DFT results

1. Mg3MnN3 [Cmcm]: MVS highest spin moment of any atom 2.034 μ_B
2. Ga3Al2PAs4 [P1], neutral Al-on-As antisite (site 4 of 4), 30-site supercell: PBEsol+D3(BJ) highest spin moment of any atom 0.000 μ_B
3. Ba2Cu2Cr2TeS5 [Pm]: r²SCAN highest spin moment of any atom 3.033 μ_B, BaCuCrTe3–BaCuCrS3 mixing energy (P21/m endmembers as reference) 46.44 meV/atom
4. Ra2MnF6 [P-3m1], neutral Ra vacancy, 27-atom cell: GGA-PBEsol (remark: doubtful: the cell's symmetry or starting geometry may have kept it from a lower structure) highest spin moment of any atom 3.938 μ_B
5. K2RuO2F4 [C2/m], Cl substitutional on O, site fraction 1/8: GGA-PBEsol (remark: doubtful: differences from other cells or methods may come from unequal k-meshes, smearings or other settings) highest spin moment of any atom 1.389 μ_B
6. TlCrVI6(11-20) [P312], d_slab = 14.2 Å: GGA-PBEsol highest spin moment of any atom 3.471 μ_B
7. Cs2CrF6, slab model of the (110) surface, ~13 Å thick, outermost F replaced by Cl: HSE12 highest spin moment of any atom 1.778 μ_B
8. MgCoF4 [Cmmm], +1% (001) epitaxial strain, {001} in tetragonal indexing: PBEsol+SOC highest spin moment of any atom 2.682 μ_B, maximum absolute m_orb over all atomic sites 0.247 μ_B
9. Li3CeBi2 [P-3m1]: GGA-PBEsol highest spin moment of any atom 0.936 μ_B
10. MnZrS3(100) [P2_1/m], d_slab = 13.9 Å: HSE highest spin moment of any atom 4.466 μ_B
11. Rb2ReCl6(111) [Fm-3m], d_slab = 5.7 Å: GGA-PBEsol (remark: not the ground state) highest spin moment of any atom 1.920 μ_B
12. Rb2MnSe2 [Ibam]: r2SCAN+rVV10 (remark: not the ground state) highest spin moment of any atom 4.429 μ_B
13. PuH2 [Fm-3m], La substituting for Pu, 1 in 8: GGA-PBEsol (remark: not the ground state) highest spin moment of any atom 4.359 μ_B
14. VSe2 [R3m]: HSE06+D3 highest spin moment of any atom 1.246 μ_B
15. Np2NSb [R-3m], (11-20) surface, 8.3 Å film: LDA (remark: doubtful: the result may have an error that comes from the set-up or the analysis) highest spin moment of any atom 3.020 μ_B
16. KCeSe4(100) [P4/nbm], d_slab = 6.3 Å: GGA-PBEsol highest spin moment of any atom 0.801 μ_B
17. BaLaFeO4(100) [I4mm], d_slab = 5.6 Å: HSE highest spin moment of any atom 4.085 μ_B
18. HfCrRuAl [F-43m]: AM05 highest spin moment of any atom 2.671 μ_B
19. MoCoSi [F-43m], Ni substitutional on Co, site fraction 1/8: GGA-PBEsol highest spin moment of any atom 0.000 μ_B
20. Mg4MnSTe4 [I-4], (100) surface, 14.7 Å film: HISS highest spin moment of any atom 4.593 μ_B
21. CaMnCl6 [C2], isolated sheet, N = 2 layers: r²SCAN highest spin moment of any atom 2.994 μ_B
22. Ba2HoTaO6 [Fm-3m], (110) surface, 11.9 Å film: GGA-PBEsol (remark: doubtful: the run may have ended in a false, metastable or unconverged electronic or spin state) highest spin moment of any atom 3.870 μ_B
23. 3R β-CuCNS, vanadium substitutional on Cu, 12.5% V substitution: r²SCAN (remark: doubtful) highest spin moment of any atom 2.324 μ_B
24. Mn2FeCo(11-20) [R3m], d_slab = 3.6 Å: GGA-PBEsol (remark: doubtful) highest spin moment of any atom 3.273 μ_B
25. PdNiF6(11-20) [R-3], d_slab = 9.8 Å: r²SCAN highest spin moment of any atom 1.699 μ_B
26. Ba2LaRuO6 [P-1], Lu substitutional on Ba, 25% Lu substitution: GGA-PBEsol (remark: not the ground state; doubtful: differences from other cells or methods may come from unequal k-meshes, smearings or other settings) highest spin moment of any atom 1.460 μ_B
27. Cr2InCl6(11-20) [P-31m], d_slab = 6.2 Å: HSE highest spin moment of any atom 3.222 μ_B
28. θ-Al2O3 [C2/m], Nb substituting for Al (6-fold site), 1 in 12: GAM (remark: doubtful: differences from other cells or methods may come from unequal k-meshes, smearings or other settings) highest spin moment of any atom 1.518 μ_B
29. CsKNiCl5 [Imm2]: HSE highest spin moment of any atom 0.968 μ_B
30. Ce2Pt5RhB2 [I4/mmm]: GGA-PBEsol highest spin moment of any atom 0.550 μ_B
31. RuTlF6(11-20) [R-3m], d_slab = 11.6 Å: SCAN+rVV10 highest spin moment of any atom 2.146 μ_B
32. MnPt4Ni5(101) [P4/m], d_slab = 9.2 Å: GGA-PBEsol (remark: doubtful: the result may have an error that comes from the set-up or the analysis) highest spin moment of any atom 3.449 μ_B